DFT results

O6 Ti2 V1 (P42/mnm) was studied in DFT (PBE), where its density ρ equals 4.29 g/cm^3, its E_compound − E_competing phases equals 61 meV/atom, its cohesive energy E_c equals 6.62 eV/atom and its total density of states (TDOS) at E_F equals 0.54 per eV per atom.
Ga3MoO6 (R-3) was studied in r²SCAN+U, where its density ρ equals 6.52 g/cm^3 and its E_compound − E_competing phases equals 19 meV/atom.